compound  symmetry  method  result
Sr4NCl5  C2/m  r²SCAN+rVV10  N 2p electron count per atom (filled states) 4.9; occupied N 2p band center relative to the valence band maximum -0.31 eV; Cl 3p electron count per atom (filled states) 5.7; occupied Cl 3p band center relative to the valence band maximum -3.89 eV
SnY5S4  I4/m  r2SCAN  Y 4d electron count per atom (filled states) 2.1; Sn 5s electron count per atom (filled states) 1.3; normalized first moment of the occupied Sn 5s projected density of states about EF -7.96 eV; Sn 5p electron count per atom (filled states) 3.2; normalized first moment of the occupied Sn 5p projected density of states about EF -2.15 eV; S 3p electron count per atom (filled states) 4.7
Sr2Pd2GaAl  Ibam  r2SCAN  Pd 4d electron count per atom (filled states) 9.5; normalized first moment of the occupied Pd 4d projected density of states about EF -3.36 eV; Ga 4s electron count per atom (filled states) 1.4; normalized first moment of the occupied Ga 4s projected density of states about EF -6.16 eV; Ga 4p electron count per atom (filled states) 2.3; normalized first moment of the occupied Ga 4p projected density of states about EF -2.79 eV
InZnAuPd  F-43m  r2SCAN  In 5s electron count per atom (filled states) 1.3; normalized first moment of the occupied In 5s projected density of states about EF -6.73 eV; In 5p electron count per atom (filled states) 2.7; normalized first moment of the occupied In 5p projected density of states about EF -3.91 eV
SrCaCuGeSi2  Fmmm  r2SCAN  Cu 3d electron count per atom (filled states) 9.8; normalized first moment of the occupied Cu 3d projected density of states about EF -3.45 eV; Ge 4s electron count per atom (filled states) 1.5; normalized first moment of the occupied Ge 4s projected density of states about EF -8.94 eV; Ge 4p electron count per atom (filled states) 3.5; normalized first moment of the occupied Ge 4p projected density of states about EF -2.83 eV
GaPt2LaSi  P4/nmm  r2SCAN  Ga 4s electron count per atom (filled states) 1.2; normalized first moment of the occupied Ga 4s projected density of states about EF -6.87 eV; Ga 4p electron count per atom (filled states) 2.2; normalized first moment of the occupied Ga 4p projected density of states about EF -3.24 eV; Si 3p electron count per atom (filled states) 2.7; normalized first moment of the occupied Si 3p projected density of states about EF -3.87 eV
Al7Sr  Fm-3m  r2SCAN  Al 3p electron count per atom (filled states) 2.1; normalized first moment of the occupied Al 3p projected density of states about EF -3.47 eV
Ni8SbAs2  C2/m  r2SCAN  Ni 3d electron count per atom (filled states) 8.9; normalized first moment of the occupied Ni 3d projected density of states about EF -1.93 eV; Sb 5s electron count per atom (filled states) 1.6; normalized first moment of the occupied Sb 5s projected density of states about EF -11.06 eV; Sb 5p electron count per atom (filled states) 3.6; normalized first moment of the occupied Sb 5p projected density of states about EF -5.09 eV
Ti4Bi4BaO15  I4/mmm  r2SCAN  Ba 5p electron count per atom (filled states) 5.9; occupied Ba 5p band center relative to the valence band maximum -10.06 eV; Bi 6s electron count per atom (filled states) 1.8; occupied Bi 6s band center relative to the valence band maximum -9.14 eV; Bi 6p electron count per atom (filled states) 1.3; occupied Bi 6p band center relative to the valence band maximum -4.15 eV
Al2InN3  Cc  r2SCAN  In 5s electron count per atom (filled states) 0.7; occupied In 5s band center relative to the valence band maximum -5.35 eV; In 5p electron count per atom (filled states) 1.0; occupied In 5p band center relative to the valence band maximum -2.53 eV; Al 3p electron count per atom (filled states) 0.9; occupied Al 3p band center relative to the valence band maximum -3.03 eV
GaMgSr2  P4/mmm  r2SCAN  Ga 4s electron count per atom (filled states) 1.7; normalized first moment of the occupied Ga 4s projected density of states about EF -5.65 eV; Ga 4p electron count per atom (filled states) 2.9; normalized first moment of the occupied Ga 4p projected density of states about EF -1.06 eV
Y2CoAs  Amm2  r2SCAN  Y 4d electron count per atom (filled states) 2.1; normalized first moment of the occupied Y 4d projected density of states about EF -2.16 eV; Co 3d electron count per atom (filled states) 7.8; normalized first moment of the occupied Co 3d projected density of states about EF -2.01 eV; As 4s electron count per atom (filled states) 1.5; normalized first moment of the occupied As 4s projected density of states about EF -11.46 eV
AgBSe2  P-1  r²SCAN+rVV10  Ag 4d electron count per atom (filled states) 9.8; occupied Ag 4d band center relative to the valence band maximum -3.93 eV; B 2p electron count per atom (filled states) 2.3; Se 4p electron count per atom (filled states) 4.3; occupied Se 4p band center relative to the valence band maximum -3.11 eV
Ti2PtAuAl2  P-6m2  r2SCAN  Ti 3d electron count per atom (filled states) 2.9; normalized first moment of the occupied Ti 3d projected density of states about EF -1.92 eV; Pt 5d electron count per atom (filled states) 9.0; normalized first moment of the occupied Pt 5d projected density of states about EF -4.20 eV; Au 5d electron count per atom (filled states) 9.5; normalized first moment of the occupied Au 5d projected density of states about EF -5.92 eV
C16H16N2OS  P-1  r²SCAN+rVV10  N 2p electron count per atom (filled states) 3.6; occupied N 2p band center relative to the valence band maximum -6.41 eV; S 3p electron count per atom (filled states) 4.4; occupied S 3p band center relative to the valence band maximum -1.39 eV
La4SnSb2  I-42d  r²SCAN+rVV10  Sn 5p electron count per atom (filled states) 3.0; normalized first moment of the occupied Sn 5p projected density of states about EF -1.56 eV; Sb 5s electron count per atom (filled states) 1.5; normalized first moment of the occupied Sb 5s projected density of states about EF -9.28 eV; Sb 5p electron count per atom (filled states) 3.6; normalized first moment of the occupied Sb 5p projected density of states about EF -2.58 eV
ZnSr2Se3  Pnma  r²SCAN+rVV10  Zn 3d electron count per atom (filled states) 10; occupied Zn 3d band center relative to the valence band maximum -6.42 eV; Se 4p electron count per atom (filled states) 5.4; occupied Se 4p band center relative to the valence band maximum -1.71 eV
MnSr2N2  C2/m  r2SCAN  Mn 3d electron count per atom (filled states) 5.5; occupied Mn 3d band center relative to the valence band maximum -2.11 eV; N 2p electron count per atom (filled states) 4.5; occupied N 2p band center relative to the valence band maximum -3.06 eV
Zn3Ba4F14  P-62m  r2SCAN  Ba 5p electron count per atom (filled states) 5.9; occupied Ba 5p band center relative to the valence band maximum -8.92 eV; Zn 3d electron count per atom (filled states) 10; occupied Zn 3d band center relative to the valence band maximum -2.79 eV; F 2p electron count per atom (filled states) 5.8; occupied F 2p band center relative to the valence band maximum -1.86 eV
Zn4AuAg3La2  P-4m2  r2SCAN  Au 5d electron count per atom (filled states) 9.7; normalized first moment of the occupied Au 5d projected density of states about EF -4.87 eV; Zn 3d electron count per atom (filled states) 10; normalized first moment of the occupied Zn 3d projected density of states about EF -7.49 eV
Co5CrP  P4/mmm  r2SCAN  Cr 3d electron count per atom (filled states) 5.0; normalized first moment of the occupied Cr 3d projected density of states about EF -2.84 eV; Co 3d electron count per atom (filled states) 7.9; normalized first moment of the occupied Co 3d projected density of states about EF -2.33 eV; P 3p electron count per atom (filled states) 3.8; normalized first moment of the occupied P 3p projected density of states about EF -5.82 eV
Co2Mn  Cmmm  r2SCAN  Mn 3d electron count per atom (filled states) 5.8; normalized first moment of the occupied Mn 3d projected density of states about EF -2.11 eV; Co 3d electron count per atom (filled states) 7.8; normalized first moment of the occupied Co 3d projected density of states about EF -2.58 eV
Sn4P3O12  P6_3  r2SCAN  O 2p electron count per atom (filled states) 5.0; occupied O 2p band center relative to the valence band maximum -3.67 eV
VOF3  P212121  r²SCAN+rVV10  V 3d electron count per atom (filled states) 2.7; occupied V 3d band center relative to the valence band maximum -3.22 eV; O 2p electron count per atom (filled states) 4.5; occupied O 2p band center relative to the valence band maximum -1.73 eV; F 2p electron count per atom (filled states) 5.4; occupied F 2p band center relative to the valence band maximum -2.22 eV
PdRh2Ge2  P4/mbm  r2SCAN  Ge 4p electron count per atom (filled states) 2.6; normalized first moment of the occupied Ge 4p projected density of states about EF -4.58 eV
Y3Se2S  Immm  r2SCAN  Y 4d electron count per atom (filled states) 2.2; Se 4p electron count per atom (filled states) 4.6; normalized first moment of the occupied Se 4p projected density of states about EF -5.18 eV; S 3p electron count per atom (filled states) 4.6; normalized first moment of the occupied S 3p projected density of states about EF -5.69 eV
Al3BaGe3  Pm-3n  r2SCAN  Ge 4p electron count per atom (filled states) 3.3; normalized first moment of the occupied Ge 4p projected density of states about EF -2.70 eV
AlGaZr4  P4/mcc  r2SCAN  Zr 4d electron count per atom (filled states) 3.0; normalized first moment of the occupied Zr 4d projected density of states about EF -1.03 eV; Ga 4s electron count per atom (filled states) 1.1; normalized first moment of the occupied Ga 4s projected density of states about EF -6.29 eV; Ga 4p electron count per atom (filled states) 2.5; normalized first moment of the occupied Ga 4p projected density of states about EF -1.95 eV
PtIrRhZr  Pmmm  r2SCAN  Zr 4d electron count per atom (filled states) 3.0; normalized first moment of the occupied Zr 4d projected density of states about EF -3.28 eV; Rh 4d electron count per atom (filled states) 8.2; normalized first moment of the occupied Rh 4d projected density of states about EF -2.73 eV; Ir 5d electron count per atom (filled states) 7.9; normalized first moment of the occupied Ir 5d projected density of states about EF -2.89 eV
Pt5Rh  C2/m  r2SCAN  Rh 4d electron count per atom (filled states) 8.1; normalized first moment of the occupied Rh 4d projected density of states about EF -2.76 eV; Pt 5d electron count per atom (filled states) 8.9; normalized first moment of the occupied Pt 5d projected density of states about EF -3.50 eV
C6H6Cl2N2Pt  P21/c  r²SCAN+rVV10  H 1s electron count per atom (filled states) 0.6; occupied H 1s band center relative to the valence band maximum -6.49 eV; Cl 3p electron count per atom (filled states) 5.5; occupied Cl 3p band center relative to the valence band maximum -2.07 eV
YScCmSbO7  Imma  r2SCAN  Y 4d electron count per atom (filled states) 1.1; occupied Y 4d band center relative to the valence band maximum -3.66 eV; Sc 3d electron count per atom (filled states) 1.1; occupied Sc 3d band center relative to the valence band maximum -3.22 eV; Cm 6d orbital occupancy per atom 1.1; centroid of the occupied Cm 6d PDOS (VBM set to zero) -3.43 eV